Within HSE06, a (100) slab of triclinic Au<sub>2</sub>Cu<sub>13</sub> [P-1] (10.7 Å slab) is found to have a DOS within ~0.2 eV of E<sub>F</sub> of 0.203 states/eV per atom.
Within LDA, a sheet of NbW3S8 [Pm] (2 layers) is found to have a DOS within ~0.2 eV of E<sub>F</sub> of 0.305 states/eV per atom.
Within PBEsol, a (100) slab of tetragonal LaPtGa<sub>3</sub> [I4mm] (10.8 Å slab) is found to have a DOS within ~0.2 eV of E<sub>F</sub> of 0.590 states/eV per atom.
A (010) slab of monoclinic Y<sub>2</sub>Cu<sub>2</sub>Ga [C2/c] (10.8 Å slab) was studied in PBEsol, where its DOS within ~0.2 eV of E<sub>F</sub> equals 0.839 states/eV per atom.
A (11-20) slab of hexagonal YHfPt<sub>4</sub>Ga<sub>2</sub> [P-6m2] (6.4 Å slab) was studied in r2SCAN, where its DOS within ~0.2 eV of E<sub>F</sub> equals 0.588 states/eV per atom.
Within LDA, a (10-11) slab of rhombohedral Au<sub>2</sub>AgSn<sub>4</sub> [R-3m] (11.6 Å slab) is found to have a DOS within ~0.2 eV of E<sub>F</sub> of 0.445 states/eV per atom.
Within HSE06, a (11-20) film of SrPtAs (about 11 Å thick (on the ordered crystal's own axes)) is found to have a DOS within ~0.2 eV of E<sub>F</sub> of 0.286 states/eV per atom.
A (010)-cut slab of Ca<sub>6</sub>Pt<sub>5</sub>Ag (approx. thickness: 7 Å, orientation: {110} (parent cubic basis)) was studied in PBEsol (remark: doubtful), where its DOS within ~0.2 eV of E<sub>F</sub> equals 0.275 states/eV per atom.
The (110) surface of MgNb2Rh3 [P4/mmm] (8.3 Å film) was studied in PBEsol, where its DOS within ~0.2 eV of E<sub>F</sub> equals 0.826 states/eV per atom.
Within r2SCAN, TbTi2Ga4 [I4/mmm] is found to have a DOS within ~0.2 eV of E<sub>F</sub> of 1.256 states/eV per atom, an electron spin polarization in an energy window around E<sub>F</sub> of -62.97 % and a maximum local spin moment of 6.061 μB.
The (100) surface of Zr2WGe2 [P4/mbm] (10.2 Å film) was studied in HSE06, where its DOS within ~0.2 eV of E<sub>F</sub> equals 0.584 states/eV per atom.
A (110) slab of tetragonal ScPt<sub>5</sub>Zn<sub>4</sub> [P4/mmm] (4.1 Å slab) was studied in vdW-DF-C09, where its DOS within ~0.2 eV of E<sub>F</sub> equals 0.426 states/eV per atom.
Within LDA, a (010)-cut slab of CuGeSiP<sub>3</sub> (ca. 8 Å thick, in the ordered crystal's own setting) is found to have a DOS within ~0.2 eV of E<sub>F</sub> of 0.252 states/eV per atom.
A (10-10) slab of trigonal Mg<sub>3</sub>RhPt<sub>2</sub> [P-3m1] (11.4 Å slab) was studied in LDA, where its DOS within ~0.2 eV of E<sub>F</sub> equals 0.405 states/eV per atom.
Within HSE06, a (10-10) slab of trigonal Ni<sub>3</sub>Au<sub>2</sub>CuSn<sub>6</sub> [P-3m1] (10.6 Å slab) is found to have a DOS within ~0.2 eV of E<sub>F</sub> of 0.408 states/eV per atom.
Within PBEsol, a (11-20) slab of trigonal Pt<sub>2</sub>PdTe<sub>6</sub> [P-31m] (10.5 Å slab) is found to have a DOS within ~0.2 eV of E<sub>F</sub> of 0.364 states/eV per atom.